First-principles data

YRuGe (Pnma) was studied in r2SCAN, where its Bader volume averaged over Y sites equals 15.1 Å³, its Bader volume averaged over Ru sites equals 21.6 Å³ and its Bader volume averaged over Ge sites equals 19.2 Å³.